Simulation summary

According to r²SCAN, the 13 O atoms (those within 4 Å of the defect) at an O vacancy holding one H (charge -1; as H on metal; the missing O was bonded to 1 In and 2 Ga; nearest metals Ga at 1.7 Å, In at 2.0 Å, Ga at 3.0 Å, Ga at 3.5 Å and Ga at 3.5 Å) in In-Ga-O in the amorphous phase (In:Ga at. ratio 1:1) (remark: not checked against measurements; a learned potential made the glass; it may ionize in a larger cell; metals trap two of the electrons, and in HSE06 such forms are almost never as stable as charge +1; includes a lasting rearrangement of the glass; without the cell's charged background, about 0.2 eV higher per unit of positive charge) has an average initial-state O 1s BE shift vs. the same atoms in the defect-free cell of 0.14 eV.

According to r²SCAN, the 12 O atoms (those within 4 Å of the defect) at an O vacancy (charge +2; the missing O was bonded to 3 In; nearest metals In at 2.3 Å, In at 2.7 Å, In at 2.8 Å, Zn at 2.9 Å and Zn at 3.0 Å) in In-Zn-O in the amorphous phase (In:Zn at. ratio 2:1) (remark: not checked against measurements; a learned potential made the glass; includes a lasting rearrangement of the glass; without the cell's charged background, about 0.2 eV higher per unit of positive charge) has an average initial-state O 1s BE shift vs. the same atoms in the defect-free cell of 0.28 eV.

According to r²SCAN, the 10 non-hydroxyl O atoms (those within 4 Å of the defect) at interstitial H (charge -1; as a hydroxyl; nearest metals In at 2.6 Å, In at 2.6 Å, In at 2.8 Å, In at 2.9 Å and In at 3.3 Å) in amorphous In-Ga oxide (In:Ga = 2:1) (remark: not checked against measurements; a learned potential made the glass; metals trap two of the electrons, and in HSE06 such forms are almost never as stable as charge +1; without the cell's charged background, about 0.2 eV higher per unit of positive charge) has an average initial-state O 1s BE shift vs. the same atoms in the defect-free cell of 0.02 eV.

According to r²SCAN, the 12 O atoms (those within 4 Å of the defect) at an O vacancy (charge 0; the missing O was bonded to 1 In and 2 Ga; nearest metals Ga at 1.7 Å, Ga at 1.8 Å, In at 2.6 Å, In at 3.2 Å and Zn at 3.5 Å) in amorphous In-Ga-Zn oxide (In:Ga:Zn = 2:3:1) (remark: not checked against measurements; a learned potential made the glass) has an average initial-state O 1s BE shift vs. the same atoms in the defect-free cell of -0.03 eV.

At the r²SCAN level, the 90 O atoms in amorphous InGaZnO_x (In/Ga/Zn molar ratio 2/1/3) (defect-free quenched configuration #7) (remark: not checked against measurements; a learned potential made the glass) shows an average initial-state O 1s binding energy shift of the 12 atoms coordinated by 1 In, 1 Ga and 1 Zn relative to the overall O average of -0.12 eV, an average initial-state O 1s binding energy shift of the 6 atoms coordinated by 1 In, 1 Ga and 2 Zn relative to the overall O average of 0.51 eV, a mean O 1s core-level binding-energy shift in the initial-state approximation for the 3 sites coordinated by 1 In and 2 Zn, referenced to the mean of all O sites of -0.60 eV, a mean O 1s core-level binding-energy shift in the initial-state approximation for the 8 sites coordinated by 1 In and 3 Zn, referenced to the mean of all O sites of 0.04 eV and an O 1s XPS binding energy shift from the all-O average (initial-state approximation, mean of the 5 sites coordinated to 4 Zn) of 0.07 eV.

At the r²SCAN level, the 96 O atoms in Ga-Zn-O in the amorphous phase (Ga:Zn at. ratio 2:1) (defect-free quenched configuration #3) (remark: not checked against measurements; a learned potential made the glass) shows a mean O 1s core-level binding-energy shift in the initial-state approximation for the 44 sites coordinated by 2 Ga and 1 Zn, referenced to the mean of all O sites of -0.06 eV, a mean O 1s core-level binding-energy shift in the initial-state approximation for the 10 sites coordinated by 2 Ga and 2 Zn, referenced to the mean of all O sites of 0.01 eV, an O 1s XPS binding energy shift from the all-O average (initial-state approximation, mean of the 21 sites coordinated to 3 Ga) of 0.34 eV, a mean O 1s core-level binding-energy shift in the initial-state approximation for the 5 sites coordinated by 3 Ga and 1 Zn, referenced to the mean of all O sites of 0.22 eV, a mean O 1s core-level binding-energy shift in the initial-state approximation for the 7 sites coordinated by 1 Ga and 2 Zn, referenced to the mean of all O sites of -0.56 eV and a mean O 1s core-level binding-energy shift in the initial-state approximation for the 6 sites coordinated by 1 Ga and 3 Zn, referenced to the mean of all O sites of 0.10 eV.

At the r²SCAN level, the 12 non-hydroxyl O atoms (those within 4 Å of the defect) at interstitial H (charge +1; as a hydroxyl; nearest metals Ga at 2.4 Å, In at 2.8 Å, Ga at 2.8 Å, Ga at 3.0 Å and In at 3.1 Å) in amorphous InGaZnO_x (In/Ga/Zn molar ratio 1/4/1) (remark: not checked against measurements; a learned potential made the glass; without the cell's charged background, about 0.2 eV higher per unit of positive charge) shows an average initial-state O 1s BE shift vs. the same atoms in the defect-free cell of 0.15 eV.

At the r²SCAN level, the 12 O atoms (those within 4 Å of the defect) at an O vacancy (charge +2; the missing O was bonded to 2 Ga and 1 Zn; nearest metals Zn at 2.1 Å, Ga at 2.4 Å, Zn at 2.9 Å, Ga at 2.9 Å and In at 3.1 Å) in amorphous InGaZnO4 (a-InGaZnO4) (remark: not checked against measurements; a learned potential made the glass; without the cell's charged background, about 0.2 eV higher per unit of positive charge) shows an average initial-state O 1s BE shift vs. the same atoms in the defect-free cell of 0.21 eV.

At the r²SCAN level, the 9 non-hydroxyl O atoms (those within 4 Å of the defect) at interstitial H (charge -1; as a hydroxyl; nearest metals Zn at 2.4 Å, Zn at 2.7 Å, Zn at 2.7 Å, In at 2.8 Å and In at 2.9 Å) in In-Zn-O in the amorphous phase (In:Zn at. ratio 1:3) (remark: not checked against measurements; a learned potential made the glass; it may ionize in a larger cell; metals trap two of the electrons, and in HSE06 such forms are almost never as stable as charge +1; includes a lasting rearrangement of the glass; without the cell's charged background, about 0.2 eV higher per unit of positive charge) shows an average initial-state O 1s BE shift vs. the same atoms in the defect-free cell of -0.12 eV.

According to r²SCAN, the 13 O atoms (those within 4 Å of the defect) at interstitial H (charge -1; as H on metal; nearest metals Ga at 1.7 Å, In at 2.3 Å, Ga at 2.9 Å, Ga at 3.2 Å and In at 3.3 Å) in In-Ga-O in the amorphous phase (In:Ga at. ratio 3:1) (remark: not checked against measurements; a learned potential made the glass; usually not the lowest form at this charge; without the cell's charged background, about 0.2 eV higher per unit of positive charge) has an average initial-state O 1s BE shift vs. the same atoms in the defect-free cell of -0.13 eV.

According to r²SCAN, the 11 O atoms (those within 4 Å of the defect) at an O vacancy (charge +2; the missing O was bonded to 2 Ga and 1 Zn; nearest metals Zn at 2.1 Å, Ga at 2.3 Å, Ga at 2.9 Å, Ga at 3.0 Å and Zn at 3.7 Å) in amorphous InGaZnO_x (In/Ga/Zn molar ratio 1/2/1) (remark: not checked against measurements; a learned potential made the glass; without the cell's charged background, about 0.2 eV higher per unit of positive charge) has an average initial-state O 1s BE shift vs. the same atoms in the defect-free cell of -0.02 eV.

According to r²SCAN, the 11 O atoms (those within 4 Å of the defect) at an O vacancy (charge 0; the missing O was bonded to 1 Ga and 2 Zn; nearest metals Zn at 1.4 Å, Ga at 1.7 Å, Zn at 1.9 Å, Ga at 3.1 Å and Ga at 3.4 Å) in Ga-Zn-O in the amorphous phase (Ga:Zn at. ratio 1:1) (remark: not checked against measurements; a learned potential made the glass) has an average initial-state O 1s BE shift vs. the same atoms in the defect-free cell of -0.09 eV.

At the r²SCAN level, the 11 non-hydroxyl O atoms (those within 4 Å of the defect) at interstitial H (charge -1; as a hydroxyl; nearest metals Zn at 2.4 Å, Zn at 2.4 Å, In at 2.6 Å, In at 2.7 Å and Zn at 2.7 Å) in In-Zn-O in the amorphous phase (In:Zn at. ratio 1:2) (remark: not checked against measurements; a learned potential made the glass; it may ionize in a larger cell; metals trap two of the electrons, and in HSE06 such forms are almost never as stable as charge +1; includes a lasting rearrangement of the glass; without the cell's charged background, about 0.2 eV higher per unit of positive charge) shows an average initial-state O 1s BE shift vs. the same atoms in the defect-free cell of -0.08 eV.

According to r²SCAN, the 12 non-hydroxyl O atoms (those within 4 Å of the defect) at interstitial H (charge +1; as a hydroxyl; nearest metals Zn at 2.5 Å, Ga at 2.5 Å, Zn at 2.5 Å, In at 2.7 Å and In at 2.7 Å) in amorphous InGaZnO_x (In/Ga/Zn molar ratio 2/1/2) (remark: not checked against measurements; a learned potential made the glass; includes a lasting rearrangement of the glass; without the cell's charged background, about 0.2 eV higher per unit of positive charge) has an average initial-state O 1s BE shift vs. the same atoms in the defect-free cell of 0.00 eV.

According to PBEsol on HSE06 geometries, the model's 2 O atoms bonded to two Si and one Hf in the amorphous SiO2 on the channel's lower face in a stack of HfO2/SiO2 dielectric stack on the (001) surface of Si0.5Ge0.5 constrained in plane to the Si lattice constant (remark: atoms' shifts narrowly missed their lab check; one small model of the interface; the alloy is an ordered stand-in; includes this model's interface dipole) has a mean initial-state O 1s chemical shift referenced to the average binding energy in the interior of the amorphous SiO2 on the upper channel surface of 0.81 eV, a minimum initial-state ΔBE(O 1s) vs. the interior average of the amorphous SiO2 on top of the channel of 0.71 eV and a maximum initial-state (IS) O 1s core-level binding-energy shift, with zero at the mean line inside the a-SiO2 film on the top surface of the channel of 0.92 eV.

According to r²SCAN, the 13 O atoms (those within 4 Å of the defect) at an O vacancy holding one H (charge +1; as H on metal; the missing O was bonded to 4 In; nearest metals In at 2.1 Å, In at 2.3 Å, In at 2.5 Å, In at 2.6 Å and Ga at 3.3 Å) in amorphous InGaZnO_x (In/Ga/Zn molar ratio 4/1/1) (remark: not checked against measurements; a learned potential made the glass; without the cell's charged background, about 0.2 eV higher per unit of positive charge) has an average initial-state O 1s BE shift vs. the same atoms in the defect-free cell of 0.18 eV.

According to r²SCAN, the 14 O atoms (those within 4 Å of the defect) at an O vacancy (charge 0; the missing O was bonded to 2 In, 1 Ga and 1 Zn; nearest metals In at 1.7 Å, In at 1.9 Å, Zn at 2.6 Å, Ga at 3.2 Å and Ga at 3.3 Å) in amorphous InGaZnO_x (In/Ga/Zn molar ratio 5/1/3) (remark: not checked against measurements; a learned potential made the glass) has an average initial-state O 1s BE shift vs. the same atoms in the defect-free cell of -0.14 eV.

At the r²SCAN level, the 16 non-hydroxyl O atoms (those within 4 Å of the defect) at an O vacancy holding two H (charge +2; as one H on metal and a hydroxyl; the missing O was bonded to 1 Ga and 3 Zn; nearest metals Ga at 1.8 Å, Zn at 1.9 Å, Zn at 2.5 Å, Ga at 3.2 Å and Zn at 3.2 Å) in Ga-Zn-O in the amorphous phase (Ga:Zn at. ratio 1:5) (remark: not checked against measurements; a learned potential made the glass; without the cell's charged background, about 0.2 eV higher per unit of positive charge) shows an average initial-state O 1s BE shift vs. the same atoms in the defect-free cell of 0.12 eV.

At the r²SCAN level, the 10 O atoms (those within 4 Å of the defect) at interstitial H (charge -1; as H on metal; nearest metals Ga at 1.6 Å, Zn at 2.2 Å, Zn at 2.8 Å, Ga at 2.9 Å and Ga at 3.0 Å) in amorphous Ga-Zn oxide (Ga:Zn = 5:1) (remark: not checked against measurements; a learned potential made the glass; usually not the lowest form at this charge; without the cell's charged background, about 0.2 eV higher per unit of positive charge) shows an average initial-state O 1s BE shift vs. the same atoms in the defect-free cell of 0.03 eV.

According to r²SCAN, the 15 O atoms (those within 4 Å of the defect) at an O vacancy with one H 2.1 Å away (charge -1; as H on metal; the missing O was bonded to 1 Ga and 3 Zn; the metals nearest to the vacant site are Ga at 1.5 Å, Zn at 1.7 Å, Zn at 1.8 Å, Zn at 2.0 Å and Zn at 3.3 Å) in amorphous InGaZnO_x (In/Ga/Zn molar ratio 1/1/2) (remark: not checked against measurements; a learned potential made the glass; it may ionize in a larger cell; metals trap two of the electrons, and in HSE06 such forms are almost never as stable as charge +1; without the cell's charged background, about 0.2 eV higher per unit of positive charge) has an average initial-state O 1s BE shift vs. the same atoms in the defect-free cell of -0.12 eV.

According to r²SCAN, the 13 non-hydroxyl O atoms (those within 4 Å of the defect) at interstitial H (charge -1; as a hydroxyl; nearest metals In at 2.5 Å, In at 2.6 Å, Ga at 2.6 Å, In at 2.6 Å and In at 2.8 Å) in amorphous InGaZnO_x (In/Ga/Zn molar ratio 3/2/1) (remark: not checked against measurements; a learned potential made the glass; it may ionize in a larger cell; metals trap two of the electrons, and in HSE06 such forms are almost never as stable as charge +1; without the cell's charged background, about 0.2 eV higher per unit of positive charge) has an average initial-state O 1s BE shift vs. the same atoms in the defect-free cell of -0.08 eV.

According to r²SCAN, the 12 O atoms (those within 4 Å of the defect) at an O vacancy holding one H (charge +1; as H on metal; the missing O was bonded to 2 In and 1 Ga; nearest metals Ga at 2.0 Å, In at 2.3 Å, In at 2.7 Å, Zn at 3.7 Å and Ga at 3.8 Å) in amorphous InGaZnO_x (In/Ga/Zn molar ratio 10/1/1) (remark: not checked against measurements; a learned potential made the glass; without the cell's charged background, about 0.2 eV higher per unit of positive charge) has an average initial-state O 1s BE shift vs. the same atoms in the defect-free cell of 0.11 eV.